DFT results

SrCuTeF [P4/nmm] (-2.4% uniaxial strain along [100]) was studied in DFT-LDA, where its energy relative to the unstrained structure equals 3.450 meV/atom and its stress along the uniaxial loading direction (positive for tension) equals -2.299 GPa.
cobalt monoboride [Pnma, orthorhombic] (-0.8% equibiaxial strain in (001)) was studied in HSE06 hybrid DFT, where its energy relative to the unstrained structure equals 1.727 meV/atom and its direction-averaged in-plane stress σ_ip (positive for tension) equals -4.696 GPa.